{"formula": "amorphous InGaZnO₄ with a low mass density of 5.53 g cm⁻³", "case": "O atom (of a hydroxyl; neighbours In at 2.09 Å (which has 5 O), In at 2.14 Å (6 O), In at 2.52 Å (7 O); H at 0.996 Å; 1.0 Å from the defect) at interstitial H (charge +1; as a hydroxyl; nearest metals Zn at 2.5 Å, In at 2.6 Å, In at 2.6 Å, In at 2.7 Å and Ga at 2.9 Å), smeared by 1 eV, energy axis anchored to the peak position measured for ZnO", "xc": "r2SCAN with a full core hole", "remark": "not checked against measurements; a learned potential made the glass", "cross section at the 1st of 2 maxima in the O K-edge NEXAFS spectrum [Mb]": 0.67, "peak absorption cross section at the oxygen K edge (2nd peak out of 2) [Mb]": 1.42}